DFT results

Calculations on ordered Si<sub>0.5</sub>Ge<sub>0.5</sub> (P3m1) with GGA-PBEsol yield a volume per atom of 21.3 Å^3/atom.

Calculations on ordered Sn<sub>0.5</sub>Si<sub>0.5</sub>O<sub>2</sub> (C222<sub>1</sub>) (+2% isotropic strain within the (001) plane) with WC yield a calculated lowest direct bandgap of 3.063 eV.

With LDA, we obtain for Al2InN3 (P-3m1) (remark: doubtful) a harmonic average of the effective mass of holes over crystal directions of 0.760 m0.

With r²SCAN, we obtain for ThWB<sub>4</sub> (Cmmm) a formation energy of -0.56 eV/atom.